DFT results

r²SCAN gives Ta3NbW3 (space group Amm2) an average distance between Nb and its 14 nearest neighbours of 3.005 Å. PBEsol gives NbCr5RuPd (space group Pmm2) an average distance between Nb and its 14 nearest neighbours of 2.741 Å.